crystal & symmetry & system & functional & remark & surface energy per unit area [J/m2] & measured \\
\hline
columbium(001) surface & - & 4.9 Å film & r2SCAN+SOC & - & 2.34 & Nb (Im-3m): mean surface energy 2.1 J/m² (high temperature, printed temperature unit doubtful) \\
α-elemental magnesium(0001) surface & - & 12.8 Å film & EAM (force field) & - & 0.36 & Mg (P63/mmc): mean surface energy 0.79 J/m² \\
zinc-blende GaN & F-43m & (110) surface, 6.4 Å film & PBEsol & doubtful: it includes the strain energy of another functional's geometry & 1.99 & - \\
ordered Mg$_{0.5}$Zn$_{0.5}$O(100) surface & Pmn2$_{1}$ & 9.8 Å film & PBEsol & - & 1.25 & - \\
aluminum(III) oxide(010) surface & Pnnm & 19.4 Å film & PBE & - & 1.57 & Al2O3 (phase not stated): mean surface energy 0.905 J/m² (polycrystal) \\
PdNiGe$_{2}$(100) surface & Pmn2$_{1}$ & 7.0 Å film & PBEsol & - & 1.48 & - \\
ordered PbS$_{0.5}$Se$_{0.5}$(11-20) surface & R-3m & 8.6 Å film & PET-OMAD-S (machine-learned potential) & - & 0.34 & - \\
beta-GaAlO$_{3}$(100) surface & - & 5.8 Å film & PBE & doubtful: it includes the strain energy of another functional's geometry & 0.60 & - \\